Computed values

Within HSE06, hydrogen interstitial in low-density a-InGaZnO4 with a density of 5.24 g cm⁻³ (E_F at CBM, ½H2 as reference state, 168-atom structure no. 2) (remark: a learned potential made the glass; the activation energy is too high, to judge by measurements) is found to have a lowest formation energy plus long-range migration barrier (charge +1) of 0.33 eV.